Simulation summary

Formula  Symmetry  System  Theory  Remark  Result  expt.
ordered Si1.5Ge0.5C  No. 8  +1.5% (001) biaxial strain, out-of-plane dimension fixed  r2SCAN  -  mean distance to the nearest neighbour 1.993 Å; shortest distance from Si to its first shell of neighbours 1.884 Å; longest distance from Si to its first shell of neighbours 2.016 Å  -
Nb2W5  No. 12  -  PBE  -  volume 16.7 Å³/atom  -
ZnIn2Se4  Fd-3m  -  r2SCAN  -  calculated band gap 0.74 eV  ZnIn2Se4 (phase not stated): band gap 1.82 eV (one of three discrepant reported values)
In3N2P  Cm  -  PBE  -  volume 19.1 Å³/atom  -
B5P3As2  No. 160  +2% (0001) biaxial strain  PBEsol  -  volume 12.8 Å³/atom  -
AuCuSn8  No. 21  -  PBEsol  -  formation energy -0.04 eV/atom  -
RbGa3  I-4m2  +2.4% biaxial strain in the (100) plane  PBE  doubtful: the gap is so narrow that the bands may be crossed or inverted  calculated band gap 0.06 eV  -
ZrSnS4  No. 10  1 GPa  PBE+D3(BJ)  -  lattice constant a 5.607 Å; lattice constant b 3.624 Å; lattice constant c 6.369 Å; density 4.341 g/cm³; mean distance to the nearest neighbour 2.548 Å; shortest distance from Zr to its first shell of neighbours 2.546 Å  -
HfSn2S5Se  -  sheet, both in-plane lattice constants changed by +1.2%  PBE  -  calculated band gap 0.64 eV  -
ordered In0.5Al0.5Bi  No. 156  -  PBE  -  shear modulus (Hill average) 16.64 GPa; Young's modulus (Hill average) 42.96 GPa; elastic constant C11 57.55 GPa; elastic constant C12 25.82 GPa; elastic constant C13 17.75 GPa; elastic constant C33 69.75 GPa  -
Nb3AlN4  Pm-3m  -  revPBE  -  density of states within about 0.2 eV of the Fermi level 0.536 states/eV per atom  -
cubic gallium(III) antimonide  -  -  PBEsol+D3(BJ)  -  volume 28.1 Å³/atom  -